Al₂B₄As₃P₃ (Cm) by GGA-PBEsol (remark: doubtful: it relaxed to a cell whose proportions differ from the given one's by over 8%) -> formation enthalpy -0.09 eV per atom
HfSc₂Ru₃ (P4/mmm) by MACE-MPA-0 (machine-learned potential) -> G_H 72.99 GPa, Hill-averaged Young's modulus 189.1 GPa, elastic stiffness coefficient c11 329.7 GPa, elastic stiffness coefficient c12 75.52 GPa, elastic stiffness coefficient c13 68.09 GPa, elastic stiffness coefficient c33 306.0 GPa
CsBaGaCl₆ (P312) by MS-B86bl -> m_e* 1.17 m₀
ZrNiSi (C2/m) by DFT-LDA -> electronic density of states near the Fermi level (within about 0.2 eV) 0.714 states/eV per atom
HfGe₂N₄ (I4̄2d) by r²SCAN -> formation enthalpy -0.59 eV per atom
Zn3TeS2 (I212121) by DD-r²SCANH -> calculated VBM–CBM gap 2.21 eV
SrNbNO2 (Ima2) by GGA-PBEsol -> mean atomic volume 13.2 A^3/atom
AgCuHgGeSe₄ (I4̄), +0.5% isotropic strain within the (100) plane by PET-MAD-S 1.6+D3(BJ) (machine-learned potential) -> lowest zone-centre optic mode frequency (negative when imaginary) 18.56 cm-1